DFT results

Task: estimate the r²SCAN result for K2AlF5 in P4/mmm.
Answer: calculated band gap 7.4 eV

Task: estimate the HSE result for tetragonal CuMgInTe3 in I-42d.
Answer: calculated band gap 1.5 eV

Q: What does optB86b-vdW give for rhombohedral PbTe2 in R-3m?
A: The calculated band gap is 0.0 eV.

Task: estimate the HSE result for tetragonal BeZnSi2P4 in I-4.
Answer: calculated band gap 1.9 eV

Q: What does HSE give for tetragonal Al4SnSb2Se in I-42m?
A: The calculated band gap is 1.5 eV.

Q: What does HSE give for trigonal Bi4SnTe7 in P-3m1?
A: The calculated band gap is 0.7 eV.

Task: estimate the HSE result for orthorhombic BaCdSe2 in Pnma.
Answer: calculated band gap 2.1 eV

Task: estimate the HSE result for monoclinic Co3(C2O4)(SeO3)2 in C2/m.
Answer: calculated band gap 3.3 eV

Task: estimate the HSE result for tetragonal CaTiO3 in I4/mcm.
Answer: calculated band gap 3.9 eV
In experiments on CaTiO3 (perovskite, Pnma), the band gap is 3.56 eV.

Q: What does HSE give for BiGeTe3 in R-3?
A: The calculated band gap is 0.8 eV.

Q: What does r²SCAN give for orthorhombic NbVB3 in Cmcm?
A: The calculated band gap is 0.0 eV.

Q: What does r²SCAN give for triclinic TiSn4O10 in P-1?
A: The calculated band gap is 2.6 eV.

Task: estimate the HSE result for trigonal Mn3Si2Se6 in P-31c.
Answer: calculated band gap 2.2 eV

Task: estimate the r2SCAN+rVV10 result for hexagonal InGaO3 in P63/mmc.
Answer: calculated band gap 2.2 eV
In the lab, InGaO3 (β-Ga2O3 type, C2/m) shows a band gap of 3.3 eV (approximate).

Q: What does HSE give for Cs2SnSe3 in C2/m?
A: The calculated band gap is 2.8 eV.

Task: estimate the r2SCAN+U result for brannerite-type MgV2O6 in C2/m.
Answer: calculated band gap 3.0 eV